Simulation summary

Co3Mn (Pm-3m), (111) surface, 5.9 Å film by PBEsol (remark: doubtful) => E_vac − EF 5.3 eV
Cs2O (R-3m), (11-20) surface, 8.5 Å film by PBE => ⟨dNN⟩ 2.659 Å, film thickness (nucleus to nucleus) 6.867 Å, separation of the closest pair of atoms 2.601 Å
ordered InSe0.75S0.25 (Cm) by r²SCAN+D3(BJ) => electron effective mass 0.13 m₀
(1 0 0) Co2Sn2Th surface (P4/nmm), d_slab = 8.8 Å by SevenNet-l3i5 (machine-learned potential) => surface energy σ 0.9 J/m2
Ni2MnIn (Fm-3m), neutral Mn vacancy, 32-atom cell, from the pure elements by SevenNet-0 (machine-learned potential) => formation enthalpy 1.0 eV
1T-hafnium disulfide, neutral S(i) defect, 27-atom supercell, S-rich conditions by optB88-vdW (remark: doubtful: it includes the strain energy of another functional's geometry) => formation enthalpy 1.7 eV
(0 1 0) AuPdSn8 surface (C222), d_slab = 11.7 Å by PBE => E_vac − EF 4.0 eV
VWGe2Si2 (Cmmm), (010) surface, 12.0 Å film by PBE => surface energy σ 1.7 J/m2
(11-20) C3Si5 surface (R3m), d_slab = 4.8 Å by r²SCAN => computed bandgap 0.0 eV
(0 0 1) AgW2 surface (Fmmm), d_slab = 13.9 Å by LDA => E_vac − EF 5.9 eV
Ba4CdHgSn2 (R-3m) by PBE (remark: doubtful) => elastic stiffness coefficient c44 14.90 GPa, Poisson's ratio (Hill) 0.235, longitudinal wave speed cL in a polycrystal 2.782 km/s, transverse acoustic velocity vT in polycrystalline form 1.637 km/s, Debye temperature from elastic wave velocities 160.4 K
ordered Cd0.5Zn0.5O (P3m1), neutral Vac(Zn) defect (site 2 of 2), calculated in a cell of 32 atoms by PBE => mean outward displacement of first-shell atoms from the defect site 0.230 Å, maximum atomic displacement in the host lattice 0.243 Å